{"compound": "Cs₂LiY₄CuTa₈O₂₈", "space_group": "P2", "method": "HSE06 hybrid DFT", "magnetic moment per atom [μB/atom]": 0.00}
{"compound": "monoclinic lanthanum orthotantalate", "space_group": "P2₁/c", "system": "Vac(O) defect", "method": "the study of a defect (r2SCAN, against HSE06's band edges)", "defect formation energy E_f (EF at midgap, most favorable chemical potentials) [eV]": -1.43}